{"formula": "TlMnF3 (thallium manganese trifluoride)", "sg": "Pm-3m, no. 221", "xc": "r²SCAN+U fit to orders, Monte Carlo", "antiferromagnetic ordering temperature T_N by total-energy mapping [K]": 66, "measured": "Néel temperature 76 K (cubic perovskite, magnetostriction temperature dependence)"}
{"formula": "Be2CrO3", "sg": "P42/mmc, no. 131", "case": "transition: Néel", "xc": "r²SCAN+U fit to orders, Monte Carlo", "antiferromagnetic ordering temperature T_N by total-energy mapping [K]": 794}